Simulation summary

- LaAg2Si2 (Fmmm): mBEEF density of states within about 0.4 eV of the Fermi level 0.256 states/eV per atom
- intermetallic MnRuNiGa (I-4m2, #119): DFT (PBEsol) density of states within about 0.4 eV of the Fermi level 0.701 states/eV per atom, spin polarisation near the Fermi level 53.09 %, largest spin moment on one atom 3.138 μB